Computed values

R-phase BiFeO3, +1% biaxial strain in the (11-20) plane by WC → largest spin moment on one atom 3.614 μB [measured: unstrained BiFeO3 (perovskite, R3c): ordered moment 3.7 μB (for Fe, neutron diffraction)]